DFT results

With HSE06@PBE, we obtain for a (010) film of Si2N2O (about 8 Å thick, with As for the outermost N) an E_vac − E_VBM of 5.35 eV.
With PBE0@PBE, we obtain for a LaO₃Y(112̄0) slab [P3m1] (3.8 Å film) an E_vac − E_VBM of 5.93 eV.
Calculations on a marcasite-type OsP₂(010) slab [Pnnm] (14.7 Å film) with DFT-HSE06 yield an E_vac − E_VBM of 5.93 eV.
With WC, we obtain for a Cd₂SSe(112̄0) slab [R3m] (4.3 Å film) an E_vac − E_VBM of 5.92 eV.
Calculations on the (100) surface of Ba2SnPbO6 [I4/m] (11.8 Å film) with rVV10 yield an E_vac − E_VBM of 6.05 eV.
Calculations on a GeMoO₆Sr(112̄0) slab [P312] (10.3 Å film) with HSE06@PBE yield an E_vac − E_VBM of 8.42 eV.
With HSEsol, we obtain for a wurtzite InN(112̄0) slab [P6₃mc] (5.4 Å film) an E_vac − E_VBM of 5.89 eV.
With DFT-PBEsol, we obtain for a Pb₅S₂Se₃(100) slab [I4/mmm] (8.5 Å film) an E_vac − E_VBM of 4.62 eV.